When 3C-SiC (F-43m) with Ga on 1.56% of the C sites (7.6×10²⁰ cm⁻³) (periodic array of neutral dopants, at the undoped r2SCAN lattice, no spin-orbit coupling) is calculated with TASK on r2SCAN geometries (remark: not checked against measurements), the atom-projected weight of Ga at the conduction band edge E_C is 1.6 % and the energy of the minority-spin conduction band edge relative to the majority-spin edge is 0.008 eV.